Ru at the Σ5 (210)[001] symmetric tilt grain boundary in bcc Mo, sitting substitutionally on Mo positions, solute excess counted as 1.13 solute atoms per nm² by LAK + Landauer transport (remark: the same calculation in r2SCAN missed its lab check on pure metals' clean boundaries; may not be converged) => change in specific resistance relative to the clean grain boundary -0.012 fΩ m², specific resistance 0.980 fΩ m², average probability of electron reflection 53.3 %, areal Landauer conductance 0.5444 ×10¹⁵ S/m²